Crystal & Space group & System & Theory & Remark & Result \\
\hline
Ta$_5$VCr$_2$ & I4/mmm & - & DFT (r2SCAN) & - & longitudinal speed of sound in a polycrystal 4.258 km/s; transverse speed of sound in a polycrystal 1.527 km/s; elastic Debye temperature 205.8 K \\
W2Co3Pt4 & C2/m & (110) surface, 10.3 Å film & hybrid DFT (HSE06) & - & net moment 0.54 μB/atom \\
ordered In₀.₂Ga₀.₂Al₀.₆N & Cm & Ge incorporated on the Al sublattice (site 2 of 3), 1 in 9 & DFT (PBEsol) & - & calculated widest gap near the Fermi level 1.570 eV; calculated gap between filled and empty levels 0.000 eV \\
KClF$_6$ & R$\bar{3}$ & - & DFT (r2SCAN) & doubtful & mean electron mass 3.07 m_e \\